First-principles data

Compound	Space group	Case	Method	Remark	Average distance from the impurity site to the 14 nearest atoms [angstrom]
CuFeMn6	#200	Hf dopant on a Mn site, dopant: Hf, 16.7%	DFT-PBE	-	2.711
CrW2NbP2	#99	Hf dopant on a Nb site, site fraction 1/4	DFT-PBE	doubtful: the cell, or its vacuum, may be too small for this result	2.865